Calculated properties

borophosphosilicate glass with three B and two P to 14 Si (modelled as Si28B6P4O75), reaction P-O + H2O → P-OH + H-O of one molecule with one P-O bond, at one 1.57 Å bond picked as typical, with the attacked P bonded to 4 O, and the leaving O to 1 P and 1 Si at an angle of 127° to the bond; r²SCAN+rVV10 (remark: the glass is a bond-switching model); zero-point correction to the reaction energy (from the free gas and the empty glass) 0.12 eV
Ga/Ta co-substituted Pca2₁ Hf0.5Zr0.5O2 (Ga on 6.25% of cation sites, Ta on 6.25% of cation sites), zero pressure, single Hf14Zr14Ga2Ta2O64 SQS realization, uniform (no nucleation or domain walls) switching through the tetragonal phase; r2SCAN (remark: not checked against measurements); switching barrier 37.1 meV per formula unit; energy of the reversed state relative to the start, with the dopants left in place 2.7 meV per formula unit; spontaneous polarization (half the charge switched along c) 47.0 μC/cm²